Simulation summary

When a neutral Ge vacancy (next to 1 Ge and 3 Si) in SiGe (Amm2) (Ge-rich chemical potentials, 32 atoms per supercell, biaxial ε_∥ = +1.5% in (101̄0)) is calculated with DFT (PBEsol) (remark: doubtful: the cell, or its vacuum, may be too small for this result), the E_form is 2.75 eV.

When a neutral Ga vacancy in Ca2Cu3Ga (P63/mmc) (36-atom cell, from the pure elements) is calculated with DFT (r2SCAN), the E_form is 2.25 eV.

We ran MACE-MPA-0 (machine-learned potential) on a neutral Zn antisite on the Mg site (site 2 of 2) in MgZnO₂ (P4̄2₁m) (relative to the pure elements, supercell of 32 atoms) and found that its E_form is 2.31 eV.

When neutral H at an interstitial site in HfTiAl₂ (P4/mmm) (relative to the pure elements, supercell of 32 atoms) is calculated with DFT (PBEsol), the E_form is -0.18 eV.